{"formula": "Si jump along O–Si(IV)–O around site 40 (128° and 128° Si–O–Si angles) in structural model A of a-SiO2", "xc": "r2SCAN (CP2K, relaxed, arrangements: 8, force limit: 0.025)", "formation energy relative to the atom in crystalline Si [eV]": 4.86}